Calculated properties

formula; space group; case; theory; result
orthorhombic ordered In0.25Al0.75Sb; Pmm2, orthorhombic; +0.8% [100] uniaxial strain; DFT (r2SCAN); "lowest Γ-point phonon frequency excluding acoustic modes (imaginary reported as negative) 49.05 cm^-1; average high-frequency dielectric constant 11.15; isotropically averaged refractive index n(λ → ∞) 3.339"
monoclinic CdCaSrS3; C2/c, monoclinic; using the SrCaMgS3 cell parameters; DFT (PBEsol); "lowest Γ-point phonon frequency excluding acoustic modes (imaginary reported as negative) 35.02 cm^-1; average high-frequency dielectric constant 6.179; isotropically averaged refractive index n(λ → ∞) 2.486"
rhombohedral ZnMg4S4Se; R3m, rhombohedral; -; DFT (r2SCAN); lowest Γ-point phonon frequency excluding acoustic modes (imaginary reported as negative) 42.50 cm^-1
GePb2Si2C4Sn; P1; -0.5% uniaxial strain along [001]; DFT (r2SCAN); lowest Γ-point phonon frequency excluding acoustic modes (imaginary reported as negative) 89.08 cm^-1